| Formula | Case | Theory | Remark | Result |
|---|---|---|---|---|
| clean cobalt (0001) surface | MoO2Cl2 adsorbed on a full inhibitor layer of butylphosphonic acid (bound by BuPO3H2 → PC4H10O3* + ½ H2; 5.4 per nm²), 1.47 nm² surface unit cell | rev-vdW-DF2//r²SCAN+rVV10 | not checked against measurements | adsorption energy for molecular (undissociated) adsorption, negative if favorable -0.37 eV |
| amorphous SiO2 with 4.1 OH per nm² | dicarbonyl(methylcyclopentadienyl)(nitrosyl)molybdenum adsorbed on a full inhibitor layer of bis(dimethylamino)dimethylsilane (bound by SiMe2(NMe2)2 + H* → SiC4H12N* + C2H7N; 2.1 per nm²), less one molecule per cell,, 1.45 nm² cell, gas at 10 Pa | transition-state theory on rev-vdW-DF2//r²SCAN+rVV10 | not checked against measurements; one patch of a glass that a learned potential made; the reference layer relaxed to a lower form; the slab has a lower form; with estimated vibrations | log₁₀ of the equilibrium fractional surface coverage of the undissociated molecule at 250 °C, reactions excluded -8.5 |
| amorphous Al2O3 with 7.2 OH per nm² | MoCl5 adsorbed on a full inhibitor layer of FC6H4NH2 (bound by FC6H4NH2 + OH* → C6H5NF* + H2O; 3.6 per nm²), less one molecule per cell,, 1.11 nm² cell | transition-state theory on HSE06-D3(BJ)//r²SCAN+rVV10 | not checked against measurements; one patch of a glass that a learned potential made; the slab has a lower form; with estimated vibrations | Arrhenius parameter Ea of molecular desorption at 400 °C 1.66 eV; log10 of the rate coefficient for molecular desorption in s⁻¹ at 250 °C 3.1; log10 of the rate coefficient for molecular desorption in s⁻¹ at 400 °C 6.7; log10 of the rate coefficient for molecular desorption in s⁻¹ at 550 °C 8.9 |
| amorphous Si₃N₄ with 4.3 NH₂ and 4.3 NH per 100 Å² of surface | reaction N-H* + Ru(EtCp)2 → N-Ru(EtCp)* + EtCpH (Ru(EtCp)2 = bis(ethylcyclopentadienyl)ruthenium) at a full inhibitor layer of pinacolborane (bound by HBpin + H* → BC6H12O2* + H2; 1.7 per nm²), supercell area 1.16 nm², p_gas = 10 Pa | transition-state theory on rev-vdW-DF2//r²SCAN+rVV10 | not checked against measurements; its edge-sharing tetrahedra may be unusually reactive; one patch of a glass that a learned potential made; the slab has a lower form; with estimated vibrations | log10(net TOF / s⁻¹) at 150 °C, without competing reactions -26.1; log10(net TOF / s⁻¹) at 250 °C, without competing reactions -20.6; log10(net TOF / s⁻¹) at 350 °C, without competing reactions -17.3 |
| bare W(110) | reaction Hf(NMe2)4 → C8H23HfN4* + H* (by C-H scission; Hf(NMe2)4 = tetrakis(dimethylamido)hafnium) at a full inhibitor layer of 1-hexene (bound by BuCHCH2 → C6H11* + ½ H2; 3.4 per nm²), less one molecule per cell,, 1.48 nm² cell | optB88-vdW//r²SCAN+rVV10 | not checked against measurements | transition-state energy relative to the separated reactants -0.08 eV; activation energy Ea referenced to the adsorbed state 1.08 eV; increase in TS energy caused by the inhibitor, relative to the uninhibited surface, each at its best site 2.85 eV; final-state energy with products adsorbed, relative to reactants at infinite separation -0.75 eV |
| clean ruthenium (0001) surface | reaction C5H9O2* + H2O → tBuCOOH + OH* at a full inhibitor layer of pivalic acid (bound by tBuCOOH → C5H9O2* + ½ H2; 3.8 per nm²), 1.57 nm² surface unit cell | rev-vdW-DF2//r²SCAN+rVV10 | r2SCAN+rVV10 missed its lab check on layers' densities and losses | activation energy Ea referenced to the adsorbed state 0.80 eV; transition-state energy relative to the separated reactants -0.10 eV; final-state energy with products adsorbed, relative to reactants at infinite separation -0.12 eV; reaction energy including product desorption, relative to the separated reactants 0.81 eV; reaction energy including product desorption, relative to the separated reactants, with the surface annealed 0.57 eV; desorption energy of the gaseous by-product 0.93 eV |
| clean TiN(100) | reaction [C4H9S]* + MoO2(acac)2 → acac* + [C4H9S]MoO2(acac) (MoO2(acac)2 = bis(acetylacetonato)dioxomolybdenum) at a full inhibitor layer of butanethiol (bound by BuSH → C4H9S* + ½ H2; 5.6 per nm²), less one molecule per cell,, 1.78 nm² surface unit cell | optB88-vdW//r²SCAN+rVV10 | not checked against measurements; a higher saddle may lie on the way; a structure isn't fully relaxed; from a constrained structure, not a true saddle; the reference layer relaxed to a lower form | transition-state energy relative to the separated reactants 2.47 eV |
| amorphous HfO₂ with 6.7 OH sites per square nanometer on which Ru(PhEt)(Et-chd) has chemisorbed by Ru-O bond formation and H transfer from surface O-H to the Et-chd ligand | H2 adsorbed, 1.19 nm² surface unit cell | transition-state theory on rev-vdW-DF2//r²SCAN+rVV10 | not checked against measurements; one patch of a glass that a learned potential made; the precursor's own reaction is doubtful | Arrhenius parameter Ea of molecular desorption at 250 °C 0.06 eV; log10 of the rate coefficient for molecular desorption in s⁻¹ at 150 °C 12.6; log10 of the rate coefficient for molecular desorption in s⁻¹ at 250 °C 12.8; log10 of the rate coefficient for molecular desorption in s⁻¹ at 350 °C 12.9; log10 of the rate coefficient for molecular desorption in s⁻¹ at 450 °C 12.9 |
| Si₀.₅Ge₀.₅(100)-(2×1) with the dangling bond of each dimer atom saturated by one H | reaction Ge-H* + Hf(NEtMe)4 → Ge-Hf(NEtMe)3* + HNEtMe (Hf(NEtMe)4 = tetrakis(ethylmethylamido)hafnium), supercell area 1.22 nm², p_gas = 10 Pa | transition-state theory on ωB97M-V//r²SCAN+rVV10 | r2SCAN+rVV10 missed its lab check on sticking probabilities; crowded by its periodic images; one random arrangement of the alloy | Arrhenius activation energy for reaction from the adsorbed state (250 °C) 0.57 eV; log10 of the rate constant from the adsorbed state in s⁻¹ at 250 °C 7.5; decadic logarithm of the reverse reaction rate constant, k in s⁻¹, at 250 °C 9.7; log10 of the reactive uptake coefficient at 250 °C -3.1 |
| bare TaN(100) (cubic, distorted) | acetylacetone (enol) adsorbed, 1.54 nm² surface unit cell | r²SCAN+rVV10 | not checked against measurements; a structure isn't fully relaxed; the ideal slab's distortion is peculiar to this cell | adsorption energy for molecular (undissociated) adsorption, negative if favorable -3.48 eV |
| clean copper (111) surface | reaction C4H9S* + H2 → Et2S + H* at a full inhibitor layer of diethyl sulfide (bound by Et2S → C4H9S* + ½ H2; 2.7 per nm²), 1.48 nm² surface unit cell | rev-vdW-DF2//r²SCAN+rVV10 | r2SCAN+rVV10 missed its lab check on layers' densities and losses; other bonds change too | reaction energy including product desorption, relative to the separated reactants -0.16 eV; desorption energy of the gaseous by-product 0.72 eV |
| La₂O₃(0001) (hexagonal, hydroxylated, 10.0 OH/nm²) | MoCl5 adsorbed on a full inhibitor layer of aniline (bound by aniline + OH* → C6H6N* + H2O; 3.3 per nm²), supercell area 1.20 nm², p_gas = 10 Pa | transition-state theory on rev-vdW-DF2//r²SCAN+rVV10 | not checked against measurements; the adsorbed precursor is ionized, so this holds only at about one per cell; the slab has a lower form; the surface has many forms, and lower ones may exist; with estimated vibrations | log₁₀ of the equilibrium fractional surface coverage of the undissociated molecule at 400 °C, reactions excluded -7.4 |
| amorphous MoO₃ with 4.1 OH/nm² (model of the native oxide on Mo) | reaction RuCp2 → C10H9Ru* + H* (by C-H scission, and then H2O leaves to the gas, taking the surface's OH with it; RuCp2 = bis(cyclopentadienyl)ruthenium), supercell area 1.46 nm², p_gas = 10 Pa | transition-state theory on r²SCAN+rVV10 | not checked against measurements; a structure isn't fully relaxed; one patch of a glass that a learned potential made; the path was followed in a higher electronic state; with estimated vibrations | EA (Arrhenius) for volatile product desorption at 250 °C 1.77 eV; log₁₀ of the Arrhenius prefactor for desorption of the gaseous reaction product, in s⁻¹, at 250 °C 17.2; log10[k_des(product) (s⁻¹)] at 250 °C 0.1 |